Simulation summary

compound  symmetry  system  functional  remark  net spin moment of the cell [μB]  largest spin moment on one atom [μB]
Li₂MgMnF₆  R3, rhombohedral  Cd_{Li} center (site 1 of 2), 1 in 8  WC  doubtful: the moment doesn't fit the electron count, so bands are partly filled on this k-mesh  19.93  4.570
BaGeAs₂O₈  C2/m, monoclinic  neutral v_{As} center, 36-atom cell  r2SCAN  -  1  0.675